r2SCAN+rVV10 gives a Ba2ZrTe2Se2(001) slab (Pbam, #55) a surface energy of 0.55 J/m2.